Calculated properties

DFT-r2SCAN run on Ho4AsS3 (Pm-3m) finished: crystallographic density Dx = 8.06 g cm⁻³, energy relative to competing phases = -2 meV atom⁻¹, density of states at the Fermi energy = 0.37 per eV per atom
DFT (HSE06) run on mcconnellite (CuCrO2) finished: HSE06 generalized Kohn–Sham gap underlying the G₀W₀ calculation = 3.27 eV
PBEsol with Hubbard-I f levels run on Li1 Rh2 Sm2 (Immm) finished: DFT+Hubbard-I bandgap, when zero or bounded by a 4f state = 0.00 eV
DFT-r2SCAN run on SiO2 (Cm) finished: total magnetic moment per atom = 0.00 μ_B/atom
r2SCAN+U run on CrUO4 (Pbcn) finished: largest atom-resolved magnetic moment = 2.39 μB, saturation magnetic polarisation Js = 0.64 T, ferromagnetic stabilization energy relative to the lowest competing magnetic order = 4 meV per magnetic atom
DFT-r2SCAN run on Ni3In2Se2 (R-3m) finished: crystallographic density Dx = 7.77 g cm⁻³, energy relative to competing phases = 27 meV atom⁻¹, density of states at the Fermi energy = 0.51 per eV per atom
DFT-r2SCAN run on Cr1 O6 Sc1 Te1 (P321), (30-32) slab finished: ionisation energy = 5.66 eV
r2SCAN+rVV10 run on Br3 F3 N3 P3 (Cmc21) finished: ΔHf = -1.16 eV atom⁻¹
DFT-r2SCAN run on Mn1 Mo1 P1 (Pnma) finished: K0 = 200 GPa
DFT-r2SCAN run on Mo3 Si4 Y2 (P21/c) finished: mean atomic volume = 16.8 Å3/atom
G0W0 from HSE06 run on Mg2 S3 Zn1 (Cmc21) finished: minimum direct G0W0 band gap (HSE06 starting point) = 5.19 eV, minimum direct gap minus fundamental gap (G0W0 on HSE06) = 0.00 eV
r2SCAN+DMFT at 600 K with a fixed double counting run on Ba1 Ge1 Ni1 (Pnma), double counting: fixed, bands: r2scan, kelvin: 600 finished: percentage of magnetic-ion-derived states at the poorer edge of the DMFT gap Eg, reported as 0 if Eg is zero or set by a wide band = 0.00 %